DFT results

1. antipolar orthorhombic (Pbca) Hf0.5Zr0.5O2 with Ce on 12.5% of the cation sites, clamped to the polar phase's (001) plane at +2% biaxial strain, in its own lowest orientation, one quasi-random Hf14Zr14Ce4O64 cell: HSE06 on r2SCAN+rVV10 geometries (remark: not checked against measurements) highest filled level relative to the polar Pca21 film's (aligned at the anions) -0.10 eV, lowest empty level relative to the polar Pca21 film's (aligned at the anions) 0.03 eV
2. tetragonal ZrO2 (P42/nmc), ε_xx = ε_yy = -1% referred to the polar phase's (011) plane, this phase's own lowest-energy orientation: HSE06 on r2SCAN+rVV10 geometries (remark: not checked against measurements) highest filled level relative to the polar Pca21 film's (aligned at the anions) -0.18 eV, lowest empty level relative to the polar Pca21 film's (aligned at the anions) -0.03 eV